Simulation summary

Task: estimate the RPBE//rev-vdW-DF2 result for the reaction MoCp(CO)2(NO)* + O* → Mo(CO)2(NO)* + cyclo[CH(O)CHCHCHCH]* on Mo(110) precovered with 4.6 O per nm² (lateral cell area: 1.75 nm²) (remark: the clean surface's value is doubtful; only an estimate, as no saddle converged; the clean surface's cell may differ in width; further bonds break past the saddle).
Answer: transition-state energy relative to that on the clean surface, both referenced to the gas phase 0.34 eV

Task: estimate the r2SCAN+rVV10 result for N-doped Pca2₁ HfO₂ with N substituting on 3.12% of the anion sublattice and compensating O vacancies on 1.56% of O sites (film normal (001), 0% biaxial strain, Hf₃₂O₆₁N₂ supercell, collective polarization reversal through Pbcm (No. 57), oxygen crossing the cation planes) (remark: this method missed its lab check; real films switch at far lower fields).
Answer: intrinsic coercive field from the maximum slope of the switching path, forward 19.9 MV/cm and backward-switching intrinsic E_c, from the steepest gradient of the energy–polarization path 19.0 MV/cm

Task: estimate the PBEsol on r2SCAN geometries result for Na_W in a-WSi₂ (unweighted average over sites) (remark: not checked against measurements; a learned potential made the glass; the glass settled further at some sites; some hops don't start from their lowest state; sites were chosen for an easy hop of the host's atom).
Answer: energy barrier for hopping into an adjacent W vacancy 0.92 eV

Task: estimate the r2SCAN ΔSCF on r2SCAN+rVV10 geometries result for a C atom (in C5H7O2; bonded to O and 2 C; one of 2 alike) of reacted acetylacetone (enol) (split into C5H7O2 (on Y) and H (on O)) on C-type (bixbyite) Y₂O₃(111) without adsorbates (coverage = 0.52/nm2) (remark: not checked against measurements; other products may be lower; less sure, as electrons probably drifted into a level that the hole pulls down).
Answer: C 1s BE shift vs. C bound to O and 2 C in Hacac vapor, r(C–O) 1.25 Å, r(C–C) 1.43–1.50 Å -0.88 eV and final-state (screening) part of the C 1s shift (relative to C bonded to O and 2 C in gaseous Hacac, C-O 1.25 Å, C-C 1.43 to 1.50 Å) -1.43 eV

Q: What does LAK on r2SCAN geometries give for an In atom (neighbours O at 2.11, 2.13, 2.16, 2.23, 2.24 and 2.27 Å; nearest metal Ga at 3.03 Å; 5.25 Å from the defect) at an O vacancy (charge +1; the missing O was bonded to 2 Ga and 1 Zn; nearest metals Ga at 1.7 Å, Ga at 2.5 Å, Zn at 2.6 Å, Ga at 2.9 Å and Ga at 3.5 Å) in a-In–Ga–Zn–O with cation ratio In:Ga:Zn = 1:4:1 (remark: not checked against measurements; a learned potential made the glass; it may ionize in a larger cell; the isotropic part lacks core polarization; this form is never the stable one in HSE06)?
A: The ¹¹⁵In isotropic hyperfine coupling constant is 89.0 MHz, the ¹¹⁵In HFCC (smallest-magnitude principal component) is 87.0 MHz, the middle eigenvalue of the In-115 hyperfine matrix (ordered by magnitude) is 87.0 MHz and the ¹¹⁵In HFCC (largest-magnitude principal component) is 92.0 MHz.

Q: What does harmonic transition-state theory on optB88-vdW//rev-vdW-DF2 give for the reaction Si₂H₆* → SiH₃SiH₂* + H* on Si-terminated tetragonal WSi₂(112) precovered with 9.6 CO per nm² (lateral cell area: 1.24 nm²) (remark: the same calculation in rev-vdW-DF2 missed its lab check on clean surfaces' barriers; the surface itself rearranges; the layer rearranges into a lower form than its reference; an adsorbed state may be short-lived; the layer has a lower arrangement that the search missed; counts from the reactant's rearranged layer; the search may have missed a lower arrangement of the layer; may include a further rebuilding of the surface; the layer is metastable)?
A: The log10 of the forward rate constant in s⁻¹ at 200 °C is -7.7, the log10 of the forward rate constant in s⁻¹ at 300 °C is -4.2 and the log10 of the forward rate constant in s⁻¹ at 400 °C is -1.8.

Task: estimate the rev-vdW-DF2//r2SCAN+rVV10 result for the etch step (*O)SiF3 + HF(g) + HF(g) → *OH + HF(g) + SiF4(g) (HF breaking the last Si-O back bond, with a second HF as the proton's relay; once the site has reacted with 2 HF; the site also has a dative bond to *NH2) on a-Si₂N₂O with coverages of 1.7 nm⁻² for NH₂, 3.4 nm⁻² for OH and 3.4 nm⁻² for NH (the Si atom with initial neighbours F 1.64 Å, F 1.64 Å, F 1.67 Å, N 1.75 Å, O 1.77 Å, cleaving its 1.77 Å bond, 1.18 nm² slab cell) (remark: r2SCAN+rVV10 missed its lab check on barriers; a higher saddle may lie on the way; a proton is already shared or passed in the adsorbed state; its edge-sharing tetrahedra may be unusually reactive; one patch of a glass that a learned potential made; one site of one small amorphous model; other bonds change too; the reference surface relaxed to a lower form; the relay never takes the proton; the surface is metastable, as it has a lower form).
Answer: E(TS) − E(adsorbed reactants) 1.81 eV

Task: estimate the r2SCAN+rVV10 result for a surface Hf atom (bonded to 6 O, and to I of the adsorbate; 1.6 Å below the adsorbate-free surface's top heavy atom; one of 3 alike) beside intact adsorbed TiI4 on hydroxylated monoclinic HfO₂ (1̄11) facet with 2.3 terminal OH and 2.3 μ-OH groups per nm² (coverage = 0.76/nm2) (remark: a bond of the surface opens).
Answer: length of the shortest hafnium–oxygen bond 2.02 angstrom, distance from Hf to its farthest bonded O neighbor 2.21 angstrom and surface–adsorbate Hf–I bond length 3.39 angstrom

Q: What does r2SCAN+rVV10 on rev-vdW-DF2 geometries give for an ordered monolayer of the thiol C8H18S (R-SH → RS* + ½ H2, R = octyl) on bare ZrN(100) (4.77 molecules per nm², 1 per cell) (remark: this kind of calculation missed its lab check; such changes were mostly too negative)?
A: The work function difference (coated minus uncoated) is 1.06 eV.

Q: What does r2SCAN + harmonic transition-state theory give for Ar diffusing interstitially in Mo₃Si (trimolybdenum silicide) (No. 223) (remark: not checked against measurements; the small cell strains the interstitial, raising its energy; most of the impurity would be trapped at vacancies, so a measured diffusivity would be lower)?
A: The base-10 logarithm of the diffusivity D (m²/s) at 100 °C is -11.4, the base-10 logarithm of the diffusivity D (m²/s) at 400 °C is -9.3, the base-10 logarithm of the diffusivity D (m²/s) at 800 °C is -8.3, the activation energy for diffusion from the Arrhenius slope at 400 °C is 0.35 eV and the log₁₀ of the diffusivity prefactor in m²/s at 400 °C is -6.7.

Q: What does RPBE//rev-vdW-DF2 give for the reaction Ir(MeCp)(cod)* → Ir(MeCp)* + cod* on Ir(111) precovered with 1.2 (MeCp) per nm² (1.61 nm² cell, cod: 1,5-cyclooctadiene) (remark: a lower path, on which other bonds change too, may exist; DFT didn't follow the whole path; the reactant is unbound in this method, so this means little)?
A: The energy barrier for the surface reaction from the adsorbed initial state is 2.94 eV.

Task: estimate the HSE result for a •N≡Si2Al dangling bond with an added F, near the interface of Si₃N₄ on polar-face Al₀.₂₅Ga₀.₇₅N (1.1 Å into amorphous Si₃N₄ from interface 1 (metal-polar Al₀.₂₅Ga₀.₇₅N(0001)/Si₃N₄)) (remark: one site in one model; the site was built around H, so may be tight; a lower structure may be missing; the passivant doesn't stay bonded at the defect; the defect moves or rebonds away from this site; not checked against measurements).
Answer: E_bind of F (isolated-atom reference, positive = stable against loss of the atom), same charge -1 with and without the atom 1.89 eV, fluorine binding energy referenced to the isolated atom (Fermi energy at the center of the Al₀.₂₅Ga₀.₇₅N bandgap, positive if favorable) 1.89 eV and E_b vs. free F atom (E_F = E_c of Al₀.₂₅Ga₀.₇₅N, > 0 if bound) 3.72 eV